{"formula": "Ga₆AlP₂As₅", "sg": "No. 8", "xc": "r2SCAN", "calculated largest spacing between adjacent energy levels near the Fermi level [eV]": 1.496, "calculated HOMO-LUMO energy gap ΔEHL [eV]": 1.496}
{"formula": "ordered Cd₀.₅Zn₀.₅Se₀.₇₅Te₀.₂₅", "sg": "No. 160", "case": "Cu_Cd (site 1 of 2), 1 in 8", "xc": "HSE06", "calculated largest spacing between adjacent energy levels near the Fermi level [eV]": 1.286, "calculated HOMO-LUMO energy gap ΔEHL [eV]": 0.000}
{"formula": "cubic Laves phase ScCo₂", "xc": "HSEsol", "remark": "doubtful: the cells may be in different spin or electronic states, so their differences needn't come from the stated change", "electronic DOS in a window of about ±0.4 eV centered on the Fermi energy [states/eV per atom]": 0.459, "spin polarization P close to the Fermi level [%]": -38.18, "maximum local spin moment [μB]": 1.672}
{"formula": "Al5N2AsSb2", "sg": "Imm2", "xc": "optB88-vdW", "electronic DOS in a window of about ±0.4 eV centered on the Fermi energy [states/eV per atom]": 0.212}
{"formula": "HfCu₂", "sg": "No. 191", "case": "(101̄1) surface, 15.6 Å film", "xc": "optB86b-vdW", "remark": "doubtful: it includes the strain energy of another functional's geometry", "E_surf [J/m^2]": 1.92}
{"formula": "ordered SrZn₂Ge₀.₅Si₁.₅", "sg": "No. 115", "case": "In_Si (4-fold site), 1 in 12", "xc": "PBEsol", "substitution energy [eV]": 0.05}
{"formula": "Ag₂CdSiSeTe₃", "sg": "No. 8", "case": "(010) surface, 4.4 Å film", "xc": "HISS+SOC", "calculated energy band gap [eV]": 2.76}
{"formula": "HfNbCSn", "sg": "No. 164", "case": "V_C (q = 0) (next to 6 Hf), 32-atom cell, from the pure elements", "xc": "HSE06", "remark": "doubtful: it includes the strain energy of another functional's geometry", "E_form [eV]": 3.48}
{"formula": "WAgCu", "case": "(100) film, about 11 Å thick, with Au for the outermost Ag", "xc": "r2SCAN", "vacuum work function [eV]": 4.55}
{"formula": "BaMnP", "sg": "No. 129", "case": "(100) surface, 9.4 Å film", "xc": "MS1", "electronic DOS in a window of about ±0.2 eV centered on the Fermi energy [states/eV per atom]": 0.446, "spin polarization P close to the Fermi level [%]": -0.36, "maximum local spin moment [μB]": 2.863}
{"formula": "Ti₂Ta₂C₃", "sg": "No. 12", "case": "(001) surface, 15.5 Å film", "xc": "r2SCAN+SOC", "vacuum work function [eV]": 3.24}
{"formula": "ordered LaIn₀.₂₅Ga₀.₇₅", "sg": "No. 166", "xc": "r2SCAN", "E_f [eV/atom]": -0.62}
{"formula": "Sr₂Bi₂O₂Te₃", "sg": "No. 12", "xc": "DD-r2SCANH", "calculated largest spacing between adjacent energy levels near the Fermi level [eV]": 1.476, "calculated HOMO-LUMO energy gap ΔEHL [eV]": 1.476}
{"formula": "Bi₅SbS₂Te₇", "sg": "No. 8", "case": "2D slab, 1 layer", "xc": "r2SCAN+rVV10", "calculated energy band gap [eV]": 1.15}
{"formula": "TlF₃", "sg": "No. 62", "case": "(100) surface, 8.8 Å film", "xc": "PBEsol", "electron affinity χ [eV]": 7.12}
{"formula": "Fe₅Co", "sg": "No. 164", "case": "(112̄0) surface, 5.9 Å film", "xc": "HSE06", "electronic DOS in a window of about ±0.2 eV centered on the Fermi energy [states/eV per atom]": 0.325, "spin polarization P close to the Fermi level [%]": -31.44, "maximum local spin moment [μB]": 3.180}
{"formula": "HfV3C4", "sg": "R-3m", "case": "neutral Hf-on-V antisite (site 1 of 2), 32-atom cell", "xc": "r2SCAN", "mean outward relaxation of the nearest neighbours around the defect [Å]": 0.086, "maximum host-atom displacement [Å]": 0.113}
{"formula": "Ra₄Mg₄SbP₃H₄", "sg": "No. 156", "xc": "SOGGA", "average electron effective mass [m0]": 0.36}
{"formula": "VNbO₄", "sg": "No. 12", "case": "(110) surface, 3.7 Å film", "xc": "r2SCAN+D3(BJ)-ATM", "remark": "doubtful: it includes the strain energy of another functional's geometry", "E_surf [J/m^2]": 0.86}
{"formula": "Ca₆Sn₂O", "sg": "No. 225", "case": "V_Sn (q = 0), 36-atom cell", "xc": "LDA", "remark": "doubtful: the moment doesn't fit the electron count, so bands are partly filled on this k-mesh", "total spin moment per cell [μB]": 1.461, "maximum local spin moment [μB]": 0.023}
{"formula": "wolframite-type MgWO₄", "sg": "No. 13", "case": "Bi_Mg, 1 in 4", "xc": "r2SCAN", "substitution energy [eV]": 6.01}
{"formula": "Ta4Al2CN", "sg": "P-3m1", "case": "(11-20) surface, 7.5 Å film", "xc": "LDA", "remark": "doubtful: it includes the strain energy of another functional's geometry", "E_surf [J/m^2]": 3.03}
{"formula": "6H-BaRuO₃", "sg": "No. 194", "case": "Lu_Ba (site 2 of 2), 1 in 6", "xc": "PBEsol", "electronic DOS in a window of about ±0.4 eV centered on the Fermi energy [states/eV per atom]": 0.655}
{"formula": "Au₅Ag₆Ga", "sg": "No. 71", "case": "(001) surface, 11.9 Å film", "xc": "HSE06", "electronic DOS in a window of about ±0.2 eV centered on the Fermi energy [states/eV per atom]": 0.271}
{"formula": "Sc₅Pd₄Zn", "sg": "No. 123", "case": "(110) surface, 4.6 Å film", "xc": "HSE06", "remark": "doubtful: it includes the strain energy of another functional's geometry", "E_surf [J/m^2]": 1.24}
{"formula": "SmAsTe", "sg": "Pnma", "case": "(010) surface, 8.1 Å film", "xc": "PBEsol", "net magnetic moment μ [μ_B/atom]": 1.83}
{"formula": "Ru₂BiPb₃", "sg": "No. 12", "xc": "HISS", "volume per atom [A^3/atom]": 25.0}
{"formula": "Rb2CdF2Cl2", "sg": "I4/mmm", "case": "(100) surface, 11.4 Å film", "xc": "HSE06", "E_surf [J/m^2]": 0.25}
{"formula": "Ca₃RhGa₃Ge₂", "sg": "No. 189", "case": "(101̄0) surface, 17.8 Å film", "xc": "BEEF-vdW", "remark": "doubtful: it includes the strain energy of another functional's geometry", "E_surf [J/m^2]": 0.86}
{"formula": "RaBiO₂I", "sg": "No. 63", "case": "(100) surface, 12.3 Å film", "xc": "HSE06", "calculated energy band gap [eV]": 2.38}
{"formula": "Pd7Cu3", "sg": "C2/m", "case": "neutral O interstitial, 30-atom cell, Pd-rich", "xc": "PBEsol", "E_form [eV]": 1.00}
{"formula": "Sc4Pt2Ag", "sg": "R-3m", "case": "(10-11) surface, 11.8 Å film", "xc": "r2SCAN", "calculated energy band gap [eV]": 0.00}